Computed values

Formula; Symmetry; Method; Result
K5Co2O4; P-1; DFT (r2SCAN); "convex hull distance ΔE_hull 3 meV per atom; crystal binding energy relative to isolated atoms 3.56 eV atom⁻¹; calculated density 2.82 g/cc"
BaMg9Ga2; I4_1/amd; DFT (r2SCAN); "colour parameter L* 89; colour parameter a* 0.00; b* value -2; chroma in the CIE L*a*b* colour space 2"